Computed values

Crystal	Space group	Functional	Formation energy [eV per atom]
trigonal Ni$_{6}$H	P-3m1, #164	DFT (r2SCAN)	0.03
tetragonal Ag$_{2}$CuAsS$_{4}$	I-4, #82	r2SCAN+rVV10	-0.18